Computed values

## t-Hf₀.₅Zr₀.₅O₂ (112) slab in vacuum (P42/nmc, 8 cation layers), indexed on a 3.6 × 3.6 × 5.2 Å cell, Hf and Zr in alternate planes, with 5 H2O taken up on each face per 37 Å² cell
one-shot HSE06 on r²SCAN+rVV10 orbitals and geometries results
remark: the same calculation in r2SCAN+rVV10 missed its lab check; it may have no barrier to the lower form; only metastable
surface formation energy (mean of both faces, relative to the crystal and free H2O at 0 K): -0.57 J m-2

## a free-standing (100) film of 5 cation layers cut from tetragonal (P42/nmc) ZrO2, indexed on a 3.6 × 3.6 × 5.2 Å cell, bare
r²SCAN on r²SCAN+rVV10 geometries results
remark: not checked against measurements; it may have no barrier to the lower form; only metastable
surface formation energy (mean of both faces): 1.62 J m-2
energy difference E − Em (m: bulk monoclinic P21/c phase): 835.7 meV per cation
absolute difference in E_vac between the top and bottom surfaces: 0.00 eV

## cubic Co (Fm3̄m), (5 1̄ 1) facet, unreconstructed, vicinal to (100)
r²SCAN+rVV10 on rescaled PBEsol geometries results
remark: not checked against measurements
surface formation energy: 3.02 J m-2